{"formula": "AgP8I", "sg": "Pm", "xc": "DFT (r2SCAN)", "CBM effective mass [m₀]": 0.26}